DFT results

compound & case & theory & remark & result \\
\hline
amorphous 1:4:1 indium-gallium-zinc oxide & hydroxyl's O at interstitial H (charge +1) & LAK on r2SCAN geometries & such values missed their lab check; a learned potential made the glass; some sites include a lasting rearrangement of the glass & site-averaged magnitude of C_Q for ¹⁷O (32 sites) 6.03 MHz; ¹⁷O C_Q magnitude (min of 32 sites) 3.21 MHz; ¹⁷O NMR quadrupolar coupling magnitude abs(C_Q), highest of 32 sites 7.56 MHz; 1σ variation over 32 sites in the unsigned ¹⁷O NMR quadrupolar coupling C_Q 1.07 MHz; mean absolute value of C_Q(O-17) over the 7 sites bonded to 2 Ga 6.30 MHz; absolute value of C_Q(¹⁷O), averaged over the 6 sites with 1 Ga + 1 Zn coordination 6.41 MHz \\
amorphous 2:1:2 indium-gallium-zinc oxide & hydroxyl's O at interstitial H (charge -1; with two electrons trapped on metals) & HSE06 on r2SCAN geometries & such values missed their lab check; a learned potential made the glass; most sites may ionize in a larger cell; some sites aren't minima in HSE06; most sites include a lasting rearrangement of the glass; most sites are probably less stable than at charge +1 & site-averaged magnitude of C_Q for ¹⁷O (30 sites) 5.39 MHz; ¹⁷O C_Q magnitude (min of 30 sites) 3.22 MHz; ¹⁷O NMR quadrupolar coupling magnitude abs(C_Q), highest of 30 sites 7.17 MHz; 1σ variation over 30 sites in the unsigned ¹⁷O NMR quadrupolar coupling C_Q 1.07 MHz; mean absolute value of C_Q(O-17) over the 3 sites bonded to 2 In 6.29 MHz; absolute value of C_Q(¹⁷O), averaged over the 3 sites with 2 In + 1 Ga coordination 4.34 MHz \\
amorphous In-Ga-Zn oxide (In:Ga:Zn = 3:2:1) & hydroxyl's O at interstitial H (charge -1; with two electrons trapped on metals) & HSE06 on r2SCAN geometries & such values missed their lab check; a learned potential made the glass; most sites may ionize in a larger cell; some sites aren't minima in HSE06; some sites include a lasting rearrangement of the glass; most sites are probably less stable than at charge +1 & site-averaged magnitude of C_Q for ¹⁷O (32 sites) 5.54 MHz; ¹⁷O C_Q magnitude (min of 32 sites) 3.30 MHz; ¹⁷O NMR quadrupolar coupling magnitude abs(C_Q), highest of 32 sites 7.15 MHz; 1σ variation over 32 sites in the unsigned ¹⁷O NMR quadrupolar coupling C_Q 0.99 MHz; absolute value of C_Q(¹⁷O), averaged over the 9 sites with 2 In + 1 Ga coordination 5.34 MHz; absolute value of C_Q(¹⁷O), averaged over the 3 sites with 2 In + 1 Zn coordination 5.65 MHz \\
amorphous In-Zn oxide (In:Zn = 1:1) & O atom (of those within 4 Å) whose 1s level changes most at an O vacancy holding one H (charge -1; with two electrons trapped on metals) & LAK on r2SCAN geometries & such values missed their lab check; a learned potential made the glass; most sites may ionize in a larger cell; some sites aren't minima in HSE06; most sites are probably less stable than at charge +1 & absolute value of C_Q(¹⁷O), averaged over the 4 sites with 1 In + 3 Zn coordination 2.68 MHz \\
amorphous gallium zinc oxide with an atomic Ga:Zn ratio of 1:2 & O atom (of those within 4 Å) whose 1s level changes most at an O vacancy (charge 0) & LAK on r2SCAN geometries & such values missed their lab check; a learned potential made the glass; some sites include a lasting rearrangement of the glass & absolute value of C_Q(¹⁷O), averaged over the 5 sites with 1 Ga + 3 Zn coordination 3.20 MHz; mean absolute value of C_Q(O-17) over the 8 sites bonded to 4 Zn 2.28 MHz \\
amorphous In-Ga oxide (In:Ga = 2:1) & hydroxyl's O at an O vacancy holding two H (charge +2) & LAK on r2SCAN geometries & such values missed their lab check; a learned potential made the glass; some sites include a lasting rearrangement of the glass & site-averaged magnitude of C_Q for ¹⁷O (8 sites) 5.59 MHz; ¹⁷O C_Q magnitude (min of 8 sites) 3.69 MHz; ¹⁷O NMR quadrupolar coupling magnitude abs(C_Q), highest of 8 sites 6.89 MHz; 1σ variation over 8 sites in the unsigned ¹⁷O NMR quadrupolar coupling C_Q 0.91 MHz \\
amorphous indium zinc oxide with an atomic In:Zn ratio of 1:5 & hydroxyl's O at an O vacancy holding two H (charge +2) & HSE06 on r2SCAN geometries & such values missed their lab check; a learned potential made the glass; some sites include a lasting rearrangement of the glass & site-averaged magnitude of C_Q for ¹⁷O (6 sites) 5.03 MHz; ¹⁷O C_Q magnitude (min of 6 sites) 3.46 MHz; ¹⁷O NMR quadrupolar coupling magnitude abs(C_Q), highest of 6 sites 7.27 MHz; 1σ variation over 6 sites in the unsigned ¹⁷O NMR quadrupolar coupling C_Q 1.27 MHz \\
amorphous gallium zinc oxide with an atomic Ga:Zn ratio of 1:1 & O atom (of those within 4 Å) whose 1s level changes most at interstitial H (charge -1) & HSE06 on r2SCAN geometries & such values missed their lab check; a learned potential made the glass; some sites aren't minima in HSE06; some sites include a lasting rearrangement of the glass; most sites probably have a lower form & absolute value of C_Q(¹⁷O), averaged over the 8 sites with 1 Ga + 2 Zn coordination 4.40 MHz; absolute value of C_Q(¹⁷O), averaged over the 6 sites with 1 Ga + 3 Zn coordination 3.43 MHz \\